- HgZn<sub>2</sub>Sn (F-43m): PBE+D3(BJ) electronic density of states near the Fermi level (within about 0.2 eV) 0.382 states/eV per atom, mean Fermi velocity ⟨v<sub>F</sub>⟩ 11.29 10⁵ m/s